DFT results

r2SCAN+rVV10 gives LaAuSe (space group P4/nmm) a ρλ along the worst axis of 185 ×10⁻¹⁶ Ω m².
r²SCAN gives Pd2AsTe (space group P21/c) a ρλ along the worst axis of 30.7 ×10⁻¹⁶ Ω m².
r²SCAN gives Y4Ir3Ge (space group Pmm2) a ρλ along the worst axis of 77.2 ×10⁻¹⁶ Ω m².
r²SCAN gives Ta7Fe6B8 (space group P6/m) a ρλ along the worst axis of 65.5 ×10⁻¹⁶ Ω m².
r²SCAN gives Sr2In3Al (space group P3m1) a ρλ along the worst axis of 209 ×10⁻¹⁶ Ω m².
r²SCAN predicts that MgIrAs (space group P-62m) has a ρλ along the worst axis of 115 ×10⁻¹⁶ Ω m².
r²SCAN predicts that Ta5Nb6W (space group Immm) has a ρλ along the worst axis of 6.63 ×10⁻¹⁶ Ω m².
r²SCAN gives Y2Pt4CuGe3 (space group P-4m2) a ρλ along the worst axis of 30.4 ×10⁻¹⁶ Ω m².